Calculated properties

Calculations on tetragonal SrCuO2 (P = 8 GPa) with PBEsol+DMFT yield a maximum PM-phase persistent d-shell moment of 0.174 μ_B, a maximum equal-time d-shell moment of 0.760 μ_B and a mass enhancement m*/m of 1.673.

With PBEsol+DMFT, we obtain for Ni2 Si3 W1 [Pmc21] a maximum PM-phase persistent d-shell moment of 0.033 μ_B, a maximum equal-time d-shell moment of 0.982 μ_B and a mass enhancement m*/m of 1.081.

With PBEsol+DMFT, we obtain for Ag3 Co4 [R-3m] a maximum PM-phase persistent d-shell moment of 1.083 μ_B, a maximum equal-time d-shell moment of 1.710 μ_B and a mass enhancement m*/m of 2.943.

Calculations on Nb1 Pd1 Si1 [Pnma] ((010) in-plane biaxial strain of +2.4%) with PBEsol+DMFT yield a maximum PM-phase persistent d-shell moment of 0.125 μ_B, a maximum equal-time d-shell moment of 1.740 μ_B and a mass enhancement m*/m of 1.100.

Calculations on Br2 Mo1 O1 [C2/m] (P = 2 GPa) with PBEsol+DMFT yield a maximum PM-phase persistent d-shell moment of 0.238 μ_B, a maximum equal-time d-shell moment of 1.717 μ_B and a mass enhancement m*/m of 1.253.

With PBEsol+DMFT, we obtain for post-perovskite Fe2O3 a maximum PM-phase persistent d-shell moment of 4.744 μ_B and a maximum equal-time d-shell moment of 4.767 μ_B.

Calculations on Ni1 Ru1 Sc2 [Fm-3m] with PBEsol+DMFT yield a maximum PM-phase persistent d-shell moment of 0.086 μ_B, a maximum equal-time d-shell moment of 1.415 μ_B and a mass enhancement m*/m of 1.212.

Calculations on Cd2 La1 Rh1 [Cmcm] (+3% [010] uniaxial strain, lateral dimensions fixed) with PBEsol+DMFT yield a maximum PM-phase persistent d-shell moment of 0.033 μ_B, a maximum equal-time d-shell moment of 1.091 μ_B and a mass enhancement m*/m of 1.037.

Calculations on Fe6 Ga1 Sn1 [P4/mmm] with PBEsol+DMFT yield a maximum PM-phase persistent d-shell moment of 2.375 μ_B and a maximum equal-time d-shell moment of 2.629 μ_B.

Calculations on Fe1 Mn3 Pt4 [I4/mmm] with PBEsol+DMFT (remark: not the ground state) yield a maximum PM-phase persistent d-shell moment of 3.787 μ_B and a maximum equal-time d-shell moment of 3.911 μ_B.

With PBEsol+DMFT, we obtain for L12 TiAl3 (uniaxial strain ε = -3% along [110]) a maximum PM-phase persistent d-shell moment of 0.163 μ_B, a maximum equal-time d-shell moment of 1.655 μ_B and a mass enhancement m*/m of 1.129.

With PBEsol+DMFT, we obtain for B2 TaRu (P = 1.5 GPa) a maximum PM-phase persistent d-shell moment of 0.242 μ_B, a maximum equal-time d-shell moment of 1.515 μ_B and a mass enhancement m*/m of 1.176.

Calculations on Al1 Co4 Ti5 [P4/mmm] with PBEsol+DMFT yield a maximum PM-phase persistent d-shell moment of 0.384 μ_B, a maximum equal-time d-shell moment of 1.657 μ_B and a mass enhancement m*/m of 1.495.

Calculations on hexagonal close-packed Ni (sheared by +1.5% between the [0001] and [1-100] axes) with PBEsol+DMFT yield a maximum PM-phase persistent d-shell moment of 0.333 μ_B, a maximum equal-time d-shell moment of 1.041 μ_B and a mass enhancement m*/m of 2.314.

Calculations on Na2MnSiSe4 [P-4] with PBEsol+DMFT yield a maximum PM-phase persistent d-shell moment of 4.755 μ_B and a maximum equal-time d-shell moment of 4.781 μ_B.

With PBEsol+DMFT, we obtain for Ni1 O4 V1 [P2/c] (P = 3 GPa) a maximum PM-phase persistent d-shell moment of 0.825 μ_B, a maximum equal-time d-shell moment of 1.400 μ_B and a mass enhancement m*/m of 2.817.

With PBEsol+DMFT, we obtain for Al5 Co4 Ta1 [P4/mmm] ((001) in-plane biaxial strain of -0.5%) a maximum PM-phase persistent d-shell moment of 0.177 μ_B, a maximum equal-time d-shell moment of 1.319 μ_B and a mass enhancement m*/m of 1.328.

Calculations on MnCoSi [I4mm] (on the lattice of MnCoGe) with PBEsol+DMFT yield a maximum PM-phase persistent d-shell moment of 2.361 μ_B and a maximum equal-time d-shell moment of 2.869 μ_B.

Calculations on VBr3 [C2/m] with PBEsol+DMFT yield a maximum PM-phase persistent d-shell moment of 2.068 μ_B and a maximum equal-time d-shell moment of 2.323 μ_B.

With PBEsol+DMFT, we obtain for Fe2 Ir2 Pd3 [R3m] a maximum PM-phase persistent d-shell moment of 2.402 μ_B and a maximum equal-time d-shell moment of 2.720 μ_B.

Calculations on Mg1 Mn1 O6 Te1 [P312] (P = 4 GPa) with PBEsol+DMFT (remark: not the ground state) yield a maximum PM-phase persistent d-shell moment of 2.942 μ_B and a maximum equal-time d-shell moment of 3.142 μ_B.

Calculations on Co2 Ge1 Ti1 [P4/mmm] with PBEsol+DMFT yield a maximum PM-phase persistent d-shell moment of 0.263 μ_B, a maximum equal-time d-shell moment of 1.595 μ_B and a mass enhancement m*/m of 1.420.

Calculations on B2 Fe3 [P4/mbm] (P = 1.5 GPa) with PBEsol+DMFT yield a maximum PM-phase persistent d-shell moment of 1.071 μ_B, a maximum equal-time d-shell moment of 2.012 μ_B and a mass enhancement m*/m of 2.680.

Calculations on Cr5Co [Cmmm] with PBEsol+DMFT (remark: not the ground state) yield a maximum PM-phase persistent d-shell moment of 0.798 μ_B, a maximum equal-time d-shell moment of 2.029 μ_B and a mass enhancement m*/m of 1.829.

Calculations on In1 Pd6 V1 [P4/mmm] (P = 10 GPa) with PBEsol+DMFT yield a maximum PM-phase persistent d-shell moment of 0.971 μ_B, a maximum equal-time d-shell moment of 2.109 μ_B and a mass enhancement m*/m of 1.777.

Calculations on Mn4 S1 Se3 [Amm2] with PBEsol+DMFT (remark: not the ground state) yield a maximum PM-phase persistent d-shell moment of 4.818 μ_B and a maximum equal-time d-shell moment of 4.836 μ_B.

Calculations on Mn2Ge [P63/mmc] (-3% uniaxial strain along [0001], other dimensions held) with PBEsol+DMFT yield a maximum PM-phase persistent d-shell moment of 2.481 μ_B and a maximum equal-time d-shell moment of 2.909 μ_B.

With PBEsol+DMFT, we obtain for Mo3Pt2 [P63/mmc] a maximum PM-phase persistent d-shell moment of 0.464 μ_B, a maximum equal-time d-shell moment of 1.897 μ_B and a mass enhancement m*/m of 1.198.

Calculations on Fe1 Mn1 W1 Zn1 [F-43m] (same cell size and shape as WMnFeAl) with PBEsol+DMFT yield a maximum PM-phase persistent d-shell moment of 0.761 μ_B, a maximum equal-time d-shell moment of 2.024 μ_B and a mass enhancement m*/m of 1.621.

With PBEsol+DMFT, we obtain for Mo5 V2 [C2/m] a maximum PM-phase persistent d-shell moment of 0.103 μ_B, a maximum equal-time d-shell moment of 1.819 μ_B and a mass enhancement m*/m of 1.144.

Calculations on MoIr2Co [Ama2] (+3% uniaxial strain along [100], other dimensions held) with PBEsol+DMFT yield a maximum PM-phase persistent d-shell moment of 0.433 μ_B, a maximum equal-time d-shell moment of 1.775 μ_B and a mass enhancement m*/m of 1.436.

Calculations on Co1 O6 Pb2 Te1 [R-3] (uniaxial strain ε = +3.6% along [0001]) with PBEsol+DMFT yield a maximum PM-phase persistent d-shell moment of 2.859 μ_B and a maximum equal-time d-shell moment of 2.885 μ_B.